BaAg2TiSe4 (space group Ama2, orthorhombic)
functional: r²SCAN
calculated band gap: 1.6 eV

BaGa2Te4 (space group I-4)
functional: G0W0 with spin-orbit coupling
calculated band gap: 2.4 eV

MgPdF6 (space group R-3, rhombohedral)
functional: HSE
calculated band gap: 4.3 eV

BaPb2Cl6 (space group P-62c)
functional: r2SCAN+rVV10
calculated band gap: 3.4 eV

FeGaN2 (space group I-42d, tetragonal)
functional: r2SCAN+rVV10
calculated band gap: 1.5 eV

PbAl2O4 (space group Ama2, orthorhombic)
functional: HSE
calculated band gap: 5.0 eV

Ag2Hg3I8 (space group P-42m, tetragonal)
functional: HSE
calculated band gap: 2.3 eV

Lu4Ni3O9 (space group P-1, triclinic)
functional: HSE
calculated band gap: 4.5 eV

CsMnI3 (space group P6_3/mmc, hexagonal)
functional: r²SCAN
calculated band gap: 2.8 eV

NaYF4 (space group I4_1/amd, tetragonal)
functional: HSE
calculated band gap: 9.3 eV

RbLiHg2Br6 (space group P1)
functional: r2SCAN+rVV10
calculated band gap: 2.5 eV

BaBeSi2Te6 (space group P1, triclinic)
functional: HSEsol
calculated band gap: 1.9 eV

KAcSn2O6 (space group P4/mmm, tetragonal)
functional: HSE
calculated band gap: 3.1 eV

ErBr3 (space group R-3, rhombohedral)
functional: HSE
remark: 4f levels left out
calculated band gap: 5.0 eV

Ba2Pd3O4Cl2 (space group I4/mmm, tetragonal)
functional: HSE
calculated band gap: 0.3 eV

GeI4 (space group I-43m, cubic)
functional: HSE
calculated band gap: 2.0 eV